DFT results

clean Si(001)-(2×1) surface, band of the wag of SiH2 bonded to Si (mixed with the wag of H bonded to two Si; one mode per cell) at the reacting site after the step Si2H6(g) → Si2H5* + H* (at the two atoms of one dimer (bare Si and bare Si)), 2.4 nm² cell | r²SCAN+rVV10 (remark: not checked against measurements; this method's intensities are noisy on Si and Ge, and weak ones by twofold or more; the product may have lower forms) | out-of-plane IR intensity per cell: 22 km/mol
gaseous CHF2Cl, name: chlorodifluoromethane | ωB97M-V//ωB97X-D3(BJ) (remark: not checked against measurements) | adiabatic EA (anion relaxes to weakly associated fragments): 0.44 eV